- MoO2I2(a) → MoOI2(a) + O(a) on the Mo(110) surface with a preadsorbed zinc density of 14.3 atoms/nm², lateral cell area: 1.12 nm²: rev-vdW-DF2 (remark: this method missed its lab check on clean surfaces' barriers; DFT didn't follow the whole path) transition-state level on the energy profile, with the gas-phase reactant as zero -0.38 eV, ΔE_a,app (covered − clean), with gas-phase reference states 5.48 eV